Task: estimate the SCAN result for the Hg₃S₂Te(11-20) surface [P3m1, no. 156] (slab thickness = 8.8 Å).
Answer: electron affinity χ 4.60 eV

Q: What does PET-OMAD-S+D3(BJ) (machine-learned potential) give for ordered In₀.₅Ga₀.₅S [R3m, no. 160] (remark: without LO-TO splitting)?
A: The highest Γ-point phonon frequency is 332 cm^-1.

Q: What does DFT-r2SCAN give for an aluminum-on-germanium substitution in NbTi₃Si₂Ge₂ [Pmmm, no. 47] (12.5% Al-doped)?
A: The DOS within ~0.4 eV of EF is 0.556 states/eV per atom.

Q: What does DFT-PBE give for a 2D slab of NbWTe₄ [Cm, no. 8] (2L)?
A: The work function φ is 4.94 eV.

Q: What does DFT-PBEsol give for Cl substituting for O in LiNbO2 [P63/mmc] (1 in 16) (remark: doubtful: the moment doesn't fit the electron count, so bands are partly filled on this k-mesh)?
A: The total spin moment per cell is 0.747 Bohr magnetons and the maximum site-projected spin moment is 0.091 Bohr magnetons.

Task: estimate the DFT (LDA) result for a 2D slab of BN [P-6m2, no. 187] (3L).
Answer: ionization potential 6.04 eV

Task: estimate the r2SCAN+rVV10 result for ordered SnGe₀.₅Si₁.₅N₄ [Pm, no. 6].
Answer: calculated band gap Eg 2.15 eV

Q: What does DFT-r2SCAN give for the (101) surface of TiNiSi4 [P4/mmm] (6.3 Å film)?
A: The specific surface energy is 1.44 J/m^2.